DFT results

TiIrRhIn intermetallic (I-4m2, No. 119), +1% biaxial strain in (001), no Poisson relaxation / GGA-PBEsol / D(E) averaged from about 0.2 eV below to about 0.2 eV above EF 0.307 states/eV per atom / average vF 6.107 10⁵ m/s / E_strain 4.238 meV/atom / mean in-plane stress σ∥ (positive = tensile) 4.388 GPa
Cd2Pb3S3Te2 (R3m, No. 160) / vdW-DF (remark: doubtful: it includes the strain energy of another functional's geometry) / E_f -0.5 eV/atom
Si3C2 (Cm, No. 8), (001) biaxial strain, ε = +1.6% / MEAM (force field) (remark: doubtful: it relaxed to a cell whose proportions differ from the given one's by over 8%) / E_strain 0.519 meV/atom / mean in-plane stress σ∥ (positive = tensile) 2.836 GPa
SnCoCl4F2 (P-1, No. 2) / HSEsol / net magnetization 0.4 Bohr magnetons per atom
Au2Cs4HCl (P2/m, No. 10) / HSE06 / atomic volume 45 Å³ per atom
Ta4CP2N (P-3m1, No. 164) / vdW-DF3-opt2 / atomic volume 13 Å³ per atom
W2IrNi intermetallic (Pmm2, No. 25), uniaxially strained by -1.5% along [100] / PET-OMat-S (machine-learned potential) / atomic volume 14 Å³ per atom
BaIn2O4 (I41/amd), on the lattice of BaAu2O4 / r²SCAN+D3(BJ)-ATM / static dielectric constant κ 10
zinc zirconium oxide (Zn2ZrO4) (Fd-3m, No. 227) / LDA / atomic volume 11 Å³ per atom
Co2SbAsS2 (P21), +2% uniaxial strain along [001] / PET-OMat-S+D3(BJ) (machine-learned potential) / atomic volume 15 Å³ per atom
Mg2Cd2SeTe3 (Pmm2, No. 25) / TASK / hole effective mass (harmonic mean over directions) 0.645 m₀
Sc4Au6CuPd intermetallic (I4mm, No. 107) / GGA-PBEsol / E_f -0.8 eV/atom
copper scandium aluminum sulfide (Cu2ScAlS4) (I-42m, No. 121) / PET-OMat-S (machine-learned potential) / C44 26.58 GPa / Poisson's ratio from the Hill-averaged bulk and shear moduli 0.371
FeSnSi (I4/mmm) / GAM / E_f -0.1 eV/atom
CdAlAsO (Pca21) / MACE-MPA-0+D3(BJ) (machine-learned potential) / atomic volume 19 Å³ per atom
beryllium zinc sulfide (BeZn2S3) (Imm2, No. 44) / r²SCAN+D3(BJ)-ATM / calculated band gap 3.5 eV
strontium calcium magnesium sulfide (SrCaMgS3) (C2/c, No. 15), lattice parameters set to SrCaMgSe3 values / CAM-B3LYP / calculated band gap 6.2 eV
Ru3Mn3Nb2TaTi3 (Cmm2, No. 35) / SOGGA / D(E) averaged from about 0.4 eV below to about 0.4 eV above EF 0.364 states/eV per atom / E_mix (ref. TiNbMnRu and TiTaMnRu, both P4mm) 0.14 meV/atom
Al6GaBN8 (P-4m2, No. 115), (001) biaxial strain, ε = -1% / r²SCAN / cell parameter a 6.026 angstrom / c 4.321 angstrom / ρ 3.751 g/cm3 / mean NN distance 1.796 angstrom / distance from gallium to the closest atom in its first coordination shell 1.939 angstrom / longest Ga bond length in the first coordination shell 1.939 angstrom
TiSiO4 (titanium orthosilicate) (C2221, No. 20) / SevenNet-0+D3(BJ) (machine-learned potential) / atomic volume 21 Å³ per atom
Ba2GeSe4 (Ama2, No. 40), (001) biaxial strain, ε = -2.4% / HSE06 / calculated band gap 2.7 eV
Ga4SiGeTe2 (I-4, No. 82) / PET-OMat-S (machine-learned potential) / B0 44 GPa
ordered CdS0.8Te0.2 (I-4m2, No. 119) / r²SCAN / atomic volume 27 Å³ per atom
LiC2O2 (C2/m), +1% biaxial strain in the (010) plane / r²SCAN / lowest zone-centre optic mode frequency (negative when imaginary) 90.93 1/cm